GFN1-xTB (tight binding) predicts that In₅AlP₅Sb (No. 156) has a volume of 26.5 Å³/atom.
GAM predicts that Sc₃IrRhGa (No. 139) has a volume of 17.7 Å³/atom.
GGA-PBEsol gives Y₂BiTe (No. 166) a volume of 29.3 Å³/atom.
r²SCAN predicts that SrPdIn₃Ga (No. 8) (ε_[010] = -1.5%, uniaxial) has a volume of 23.3 Å³/atom.
GGA-PBEsol gives Cs₂SnGeI₆ (No. 160) (ε_[112̄0] = +2%, uniaxial) a volume of 43.2 Å³/atom.
LDA gives Ba₂WInO₆ (No. 225) a volume of 13.5 Å³/atom.
r²SCAN predicts that Lu₆Cu₂ZnAg₃ (No. 107) has a volume of 20.9 Å³/atom.
PET-OMat-S (machine-learned potential) predicts that CsY₅S₈ (No. 12) has a volume of 27.8 Å³/atom.
HSE06 predicts that ordered In₀.₈Al₀.₂As (No. 8) (under biaxial strain of -0.75% in the (100) plane) has a volume of 26.9 Å³/atom.
GGA-PBEsol predicts that Ga₃AlPAs₃ (No. 156) (under biaxial strain of +2% in the (101̄0) plane) has a volume of 22.7 Å³/atom.
BEEF-vdW predicts that MgGa₂Te₄ (No. 97) (under an applied pressure of 6 GPa) has a volume of 26.6 Å³/atom.
PET-MAD-S 1.6 (machine-learned potential) gives IrSb₂ (No. 225) a volume of 22.4 Å³/atom.
BEEF-vdW gives Fe₅Al₃ (No. 65) (ε_[001] = -0.75%, uniaxial) (remark: doubtful) a volume of 11.9 Å³/atom.
GGA-PBEsol gives MgLaFe2Sb2 (P-3m1) (remark: doubtful) a volume of 20.0 Å³/atom.
PET-OMat-S (machine-learned potential) predicts that CdBr₃ (No. 5) (remark: doubtful: it relaxed to a cell whose proportions differ from the given one's by over 8%) has a volume of 43.6 Å³/atom.
r²SCAN+SOC gives Mg₃Pd₄Ga₂ (No. 164) (under biaxial strain of -1.2% in the (0001) plane) a volume of 15.2 Å³/atom.